Computed values

Within r2SCAN, HfTaCr₄ (#216) is found to have an interband ε2 (0.5 eV) of 15, an interband ε2 (0.75 eV) of 20, an interband ε2 (1 eV) of 26, an interband ε2 (1.25 eV) of 33, an interband ε2 (1.5 eV) of 44 and an interband ε2 (2 eV) of 48.
Within r2SCAN, AgCu₅S₄ (#59) is found to have an interband ε2 (3 eV) of 4.9 and an interband ε2 (5 eV) of 5.8.
Within r2SCAN+rVV10, Y₈As₃TeSe₄ (#166) is found to have an interband ε2 (3 eV) of 4.8 and an interband ε2 (5 eV) of 8.2.
Co8RhS8 (Fm-3m) was studied in r2SCAN, where its interband ε2 (0.5 eV) equals 53, its interband ε2 (0.75 eV) equals 37, its interband ε2 (1 eV) equals 37, its interband ε2 (1.25 eV) equals 29, its interband ε2 (1.5 eV) equals 23 and its interband ε2 (2 eV) equals 26.
Sr₂LaRh₄Sn₃ (#115) was studied in r2SCAN, where its interband ε2 (0.5 eV) equals 49, its interband ε2 (0.75 eV) equals 37, its interband ε2 (1 eV) equals 29, its interband ε2 (1.25 eV) equals 23, its interband ε2 (1.5 eV) equals 20 and its interband ε2 (2 eV) equals 15.
YZr₄Ir₅ (#123) was studied in r2SCAN, where its interband ε2 (0.5 eV) equals 83, its interband ε2 (0.75 eV) equals 62, its interband ε2 (1 eV) equals 32, its interband ε2 (1.25 eV) equals 22, its interband ε2 (1.5 eV) equals 18 and its interband ε2 (2 eV) equals 11.
Within r2SCAN, Sr2Mg17 (P63/mmc) is found to have an interband ε2 (0.5 eV) of 111, an interband ε2 (0.75 eV) of 53, an interband ε2 (1 eV) of 44, an interband ε2 (1.25 eV) of 50, an interband ε2 (1.5 eV) of 35 and an interband ε2 (2 eV) of 14.
Within r2SCAN, TiNbMo6 (Amm2) is found to have an interband ε2 (3 eV) of 20 and an interband ε2 (5 eV) of 19.
RhAu₄ (#87) was studied in r2SCAN, where its interband ε2 (0.5 eV) equals 45, its interband ε2 (0.75 eV) equals 30, its interband ε2 (1 eV) equals 22, its interband ε2 (1.25 eV) equals 22, its interband ε2 (1.5 eV) equals 38 and its interband ε2 (2 eV) equals 30.
Ca3Pd3Ge (Cmcm) was studied in r2SCAN, where its interband ε2 (3 eV) equals 6.9 and its interband ε2 (5 eV) equals 4.7.
Sc₄Ir₃Ga (#123) was studied in r2SCAN, where its interband ε2 (3 eV) equals 9.2 and its interband ε2 (5 eV) equals 16.
Au₂InBi₂ (#194) was studied in r2SCAN+rVV10, where its interband ε2 (3 eV) equals 12 and its interband ε2 (5 eV) equals 4.7.
Within r2SCAN+rVV10, SrLa₂Te₃ (#71) is found to have an interband ε2 (0.5 eV) of 22, an interband ε2 (0.75 eV) of 5.9, an interband ε2 (1 eV) of 2.1, an interband ε2 (1.25 eV) of 2.1, an interband ε2 (1.5 eV) of 2.8 and an interband ε2 (2 eV) of 2.5.
Within r2SCAN, TaMo (#65) is found to have an interband ε2 (0.5 eV) of 40, an interband ε2 (0.75 eV) of 32, an interband ε2 (1 eV) of 28, an interband ε2 (1.25 eV) of 26, an interband ε2 (1.5 eV) of 27 and an interband ε2 (2 eV) of 24.
Within r2SCAN, LuMo₆S₈ (#148) is found to have an interband ε2 (3 eV) of 14 and an interband ε2 (5 eV) of 13.
RhPd5 (P4/mmm) was studied in r2SCAN, where its interband ε2 (0.5 eV) equals 105, its interband ε2 (0.75 eV) equals 67, its interband ε2 (1 eV) equals 45, its interband ε2 (1.25 eV) equals 36, its interband ε2 (1.5 eV) equals 30 and its interband ε2 (2 eV) equals 20.